DFT results

Ca2TaZrO6 (P4/mmm), at 2.5 GPa
functional: LDA
mean atomic volume: 12.8 Å3/atom